Computed values

| Crystal | Space group | Case | Method | Seebeck coefficient (1e+18 cm⁻³ doping, 600 K) [μV/K] | Seebeck coefficient (1e+19 cm⁻³ doping, 600 K) [μV/K] | Seebeck coefficient (1e+20 cm⁻³ doping, 600 K) [μV/K] | Seebeck coefficient (1e+21 cm⁻³ doping, 600 K) [μV/K] |
|---|---|---|---|---|---|---|---|
| ZnCN2 | R-3m | holes | HSE06 + spin-orbit coupling | 787 | 588 | 390 | 194 |